First-principles data

Within DFT (PBEsol), ZnSiO3 (Ibam) is found to have a long-wavelength index of refraction (isotropic average) of 1.650 and a softest optical mode frequency at q = 0 (negative if unstable) of 14.27 1/cm. In experiments on ZnSiO3 (amorphous), the refractive index is 1.65 (at 589 nm).
CuAu-ordered Ga2PAs (-1% equibiaxial strain in (001)) was studied in DFT (PBEsol) (remark: doubtful), where its long-wavelength index of refraction (isotropic average) equals 3.474.
BeMg2Te3 (Cmc2_1) was studied in DFT (PBEsol), where its long-wavelength index of refraction (isotropic average) equals 2.512.
MgCdZn2O4 (Pm) (+2% equibiaxial strain in (010), other strain components zero) was studied in DFT (PBEsol) (remark: doubtful), where its long-wavelength index of refraction (isotropic average) equals 2.316.